Simulation summary

An ordered monolayer of the phosphonic acid C8H19O3P (R-PO(OH)2 → RPO3H* + ½ H2, R = octyl) on Mo(110) (clean surface) was studied in r2SCAN+rVV10 on rev-vdW-DF2 geometries (remark: this kind of calculation missed its lab check), where its packing density with the lowest energy per molecule (out of 3.58, 4.09 and 4.77) equals 4.77 molecules/nm².

Within ωB97M-V//r2SCAN+rVV10, an inhibitor layer of aniline (bound by aniline → C6H6N* + H*) on bare amorphous HfO₂ substrate (A = 1.19 nm² per cell) (remark: r2SCAN+rVV10 missed its lab check on layers' densities and losses; one patch of a glass that a learned potential made) is found to have a reaction energy per added molecule (from 0 to 0.8 per nm²) of -2.12 eV, a reaction energy per added molecule (from 0.8 to 1.7 per nm²) of -2.25 eV and a reaction energy per added molecule (from 1.7 to 2.5 per nm²) of -1.03 eV.

the protolytic elimination of H₂ from SiH(CH₃)₃ + HCOOH to form Si(CH₃)₃(OCHO) in the gas phase was studied in r2SCAN-D4//ωB97X-D3(BJ) (remark: the same calculation in ωB97M-V missed its lab check on activation energies), where its activation enthalpy at 298 K (from separated reactants, singlet path) equals 92.3 kJ/mol.

the gas-phase reaction InMe2(iBu) → InMe2 + iBu was studied in ωB97M(2)//PBE0-D3(BJ) (remark: not checked against measurements), where its bond dissociation enthalpy at 298 K equals 258.7 kJ/mol.

the elementary step C₂H₂* + * → CHC* + H* on Ru(101̄5) was studied in harmonic transition-state theory on r2SCAN+rVV10//rev-vdW-DF2 (remark: the same calculation in rev-vdW-DF2 missed its lab check on barriers), where its log10 of the forward rate constant in s⁻¹ (200 °C) equals 12.5, its log10 of the forward rate constant in s⁻¹ (300 °C) equals 12.6, its log10 of the forward rate constant in s⁻¹ (400 °C) equals 12.8, its log10 of the backward rate constant in s⁻¹ (300 °C, per site at unit coverages) equals 6.8 and its log10 of the reaction probability per collision from the gas (300 °C) equals 0.0.

Cu3Au-type TiPt₃ (relaxed using the r2SCAN functional) was studied in PBEsol + Boltzmann transport with a constant mean free path (remark: the same calculation in r2SCAN missed its lab check; the mean Hall coefficient's sign depends on the scattering that is assumed; may not be converged), where its ordinary weak-field Hall coefficient at 295 K (negative if electron-like) equals 0.209 ×10⁻¹⁰ m³/C.

a 5-layer stack of WSe2 in AbA BcB CaC BcB CaC stacking (anion positions in capital letters, lowest atomic plane first) was studied in rev-vdW-DF2 with spin-orbit coupling (remark: not checked against measurements), where its mean electrostatic potential at layer 2's atoms minus layer 1's (from the bottom) equals -42.4 mV, its mean electrostatic potential at layer 3's atoms minus layer 2's (from the bottom) equals -50.8 mV, its mean electrostatic potential at layer 4's atoms minus layer 3's (from the bottom) equals 49.0 mV and its mean electrostatic potential at layer 5's atoms minus layer 4's (from the bottom) equals -59.6 mV.

Sc incorporated on the Ta sublattice (ScTa) in rock-salt tantalum(IV) carbide was studied in RPBE (remark: not checked against measurements), where its relaxation volume equals 1.4 Å³, its slope of the formation energy with tensile biaxial strain in the (001) plane equals -43 meV/% and its slope of the formation energy with tensile strain under uniaxial stress along [100] equals -18 meV/%.

near-interface oxygen vacancy in a-SiO₂/a-InGaZnO₄ (1.6 Å into the amorphous SiO2 from interface 1, total charge +2, reaction: H in the O vacancy + H on a nearby anion → the vacancy + H2) was studied in HISS (remark: one path at one site in one model; an end point may not be fully relaxed; may include a change elsewhere in the stack; more than one step, with one saddle converged; not checked against measurements), where its reverse barrier equals 0.29 eV.

Within ωB97M-V//ωB97X-D3(BJ), the gas-phase dissociative electron attachment e⁻ + SiMe3(SMe) → SiMe3⁻ + SMe (remark: not checked against measurements) is found to have a thermochemical threshold energy at 0 K of 3.00 eV.

An O atom (bonded to 1 In and 2 Ga; 3.75 Å from the defect) at an O vacancy (charge +2; the missing O was bonded to 2 In, 1 Ga and 1 Zn; nearest metals Ga at 2.0 Å, Zn at 2.0 Å, In at 2.2 Å, In at 2.7 Å and In at 2.8 Å) in amorphous InGaZnO4 of low density (5.53 g/cm³) was studied in r2SCAN (remark: not checked against measurements; a learned potential made the glass; without the cell's charged background, about 0.2 eV higher per unit of positive charge; with the core hole its sign may differ), where its initial-state O 1s binding-energy shift (relative to its element's mean in the defect-free film) equals 0.08 eV and its initial-state O 1s binding-energy shift (relative to the same atom without the defect) equals -0.05 eV.

polar orthorhombic (Pca21) Hf0.5Zr0.5O2 with Sr on 3.12% of the cation sites and compensating vacancies on 1.56% of the O sites ((111) film at +2% biaxial strain, one quasi-random Zr16Hf15SrO63 cell, single domain, axis 1 the long one and 3 along the polarization as counted from fluorite) was studied in PBEsol (remark: not checked against measurements), where its elastic constant C11 equals 291 GPa, its elastic constant C22 equals 350 GPa, its elastic constant C33 equals 351 GPa, its elastic constant C23 equals 111 GPa, its elastic constant C13 equals 86 GPa and its elastic constant C12 equals 110 GPa.